DFT results

tetragonal Ca8 Mn5 O24 Ti3 in P4/mmm, #123 / HSE06 hybrid DFT / calculated energy gap: 1.84 eV
monoclinic O3 Rb1 Ru1 Sr1 in C2/m, #12 / r2SCAN meta-GGA / average volume per atom: 17.2 Å3/atom
tetragonal Fe2 Ga1 Ni9 in P4/mmm, #123 / r2SCAN meta-GGA / average volume per atom: 10.9 Å3/atom
DyTm5N6 in C2/m / HSE06 hybrid DFT (remark: 4f levels left out) / calculated energy gap: 0.97 eV
monoclinic Al2 Cu1 Zn6 in C2/m, #12 / r2SCAN meta-GGA / Cu 3d orbital occupancy per atom: 9.7 / EF-referenced center of mass of the occupied Cu 3d partial DOS: -4.05 eV / Zn 3d orbital occupancy per atom: 10 / EF-referenced center of mass of the occupied Zn 3d partial DOS: -7.91 eV / Al 3p orbital occupancy per atom: 3.1 / EF-referenced center of mass of the occupied Al 3p partial DOS: -4.30 eV
trigonal Ba2 Br1 H1 O1 in P3m1, #156 / r2SCAN+SOC / spin splitting of the valence band: 51 meV / spin splitting of the conduction band: 1 meV
Mn3GeCl8 in R-3m / HSE06 hybrid DFT / calculated energy gap: 4.34 eV
rhombohedral Cs1 Np3 Rb2 S8 in R3m, #160 / r2SCAN+rVV10 / VBM-referenced center of mass of the occupied Np 5f partial DOS: -0.92 eV / S 3p orbital occupancy per atom: 4.6 / VBM-referenced center of mass of the occupied S 3p partial DOS: -1.97 eV
monoclinic Ni1 O6 Sr2 U1 in P2_1/c, #14 / r2SCAN+U / Ni 3d orbital occupancy per atom: 8.2 / VBM-referenced center of mass of the occupied Ni 3d partial DOS: -2.76 eV / U 6d orbital occupancy per atom: 1.8 / VBM-referenced center of mass of the occupied U 6d partial DOS: -3.66 eV / U 5f orbital occupancy per atom: 2.4 / VBM-referenced center of mass of the occupied U 5f partial DOS: -2.31 eV
trigonal Ir12 Si7 Zr2 in P-3, #147 / r2SCAN meta-GGA / avg. Im ε_inter for λ from 800 to 2500 nm: 32
monoclinic Ag3 In2 Sc4 in C2/m, #12 / r2SCAN meta-GGA / optical absorption per unit volume of a small spherical particle in water between 400 and 700 nm: 20 μm²/μm³ / optical absorption per unit volume of a small spherical particle in water between 700 and 1350 nm: 6.4 μm²/μm³
monoclinic Ga2 Ni1 Pt6 in C2/m, #12 / r2SCAN meta-GGA / magnitude of the Ni spin magnetic moment with spin-orbit coupling: 1.01 μ_B
tetragonal Co1 O6 Sr2 Ti1 in P4/mmm, #123 / r2SCAN+U / shortest Co–O bond length: 1.85 Å / shortest Ti–O bond length: 1.95 Å / shortest Sr–O bond length: 2.67 Å
orthorhombic Fe1 Ga3 V12 in Pmmm, #47 / r2SCAN meta-GGA / minimum V–V interatomic distance: 2.20 Å / shortest V–Fe bond length: 2.58 Å / shortest V–Ga bond length: 2.63 Å
tetragonal As2 Ca1 Cu1 Ni1 in I-4m2, #119 / r2SCAN meta-GGA / unscreened intraband plasma energy: 4.18 eV / smallest eigenvalue of the unscreened plasma frequency tensor: 4.09 eV / lowest plasmon frequency: 16.15 eV / quasi-static Q_LSPR (−ε1/ε2) at 633 nm: 0.16 / solar absorptance at zero transmittance: 49 % / visible light transmission (VLT) through a 10 nm film: 40 %
monoclinic F4 H8 Mg1 N2 in P2_1/c, #14 / r2SCAN+rVV10 / N 2p orbital occupancy per atom: 4.2 / VBM-referenced center of mass of the occupied N 2p partial DOS: -5.49 eV / H 1s orbital occupancy per atom: 0.5 / VBM-referenced center of mass of the occupied H 1s partial DOS: -5.63 eV / F 2p orbital occupancy per atom: 5.8 / VBM-referenced center of mass of the occupied F 2p partial DOS: -1.11 eV
orthorhombic Al2 Mg1 Pd1 in Cmcm, #63 / r2SCAN meta-GGA / partial DOS of Pd 4d states at EF per eV and Pd atom: 0.12 / partial DOS of Al 3p states at EF per eV and Al atom: 0.36
tetragonal As1 Ca4 Si1 in P4/mmm, #123 / r2SCAN meta-GGA / D(EF): 0.42 per eV per atom
monoclinic Au1 Fe1 Te4 in C2/m, #12 / r2SCAN+rVV10 / d(log moment)/d(log volume): 0.69 / B: 48.2 GPa
orthorhombic Cs2 Li2 Te4 V1 in C222, #21 / r2SCAN+rVV10 / shortest V–Te bond length: 2.57 Å / shortest Li–Te bond length: 2.75 Å / shortest Cs–Te bond length: 3.86 Å
tetragonal Cu2 Eu1 Si2 in I4/mmm, #139 / r2SCAN meta-GGA / interband contribution to ε2 at 0.5 eV: 71 / interband contribution to ε2 at 0.75 eV: 60 / interband contribution to ε2 at 1 eV: 24 / interband contribution to ε2 at 1.25 eV: 14 / interband contribution to ε2 at 1.5 eV: 11 / interband contribution to ε2 at 2 eV: 12
tetragonal O1 Sc1 Ti1 Zr2 in P4/mmm, #123 / r2SCAN meta-GGA / ωp: 2.90 eV / square root of the mean-square Fermi velocity: 3.20 ×10⁵ m/s / ρ0λ product: 19.2 ×10⁻¹⁶ Ω m² / smallest principal plasma frequency: 2.53 eV / maximum plasma frequency: 3.07 eV / ρλ product along the best axis: 17.4 ×10⁻¹⁶ Ω m²
orthorhombic Ga3 Na8 P6 Rb1 in Pnma, #62 / r2SCAN meta-GGA / mean Bader atomic volume of rubidium: 28.6 Å³ / mean Bader atomic volume of sodium: 10.5 Å³ / mean Bader atomic volume of gallium: 19.9 Å³ / mean Bader atomic volume of phosphorus: 41.8 Å³
tetragonal Au1 Fe1 V1 in I4mm, #107 / r2SCAN meta-GGA / avg. Im ε_inter for λ from 800 to 2500 nm: 29